Computed values

We ran r2SCAN meta-GGA on the (001) surface of TaPt3 (space group Pmmn) and found that its workfunction is 5.21 eV.
When the (001) face of neodymium cobalt silicide (NdCo9Si4) (space group I4/mcm) is calculated with r2SCAN meta-GGA, the workfunction is 3.49 eV.
We ran r2SCAN meta-GGA on the (001) face of Zr2CO (space group I41/amd) and found that its workfunction is 2.74 eV.
When the (0001) face of NaHf2NS2 (space group P-3m1) is calculated with r2SCAN meta-GGA, the workfunction is 2.29 eV.